{"formula": "a shorted capacitor of polar (Pca21) Hf0.5Zr0.5O2 (111) between Ru(0001) electrodes", "case": "6 cation planes thick, ordered alloy, hcp Ru strained to fit the film, abrupt single-domain model, polarization counted from cubic fluorite, with 1/2 O removed and 1/2 F added for each outermost cation at its top interface, polarized away from the top interface", "xc": "LDA on r2SCAN+rVV10 geometries", "remark": "not checked against measurements; includes any change in the interface's reconstruction", "energy change from the stoichiometric interface (relative to O2 and F2 at 0 K, uncorrected) [eV per O replaced]": 0.09}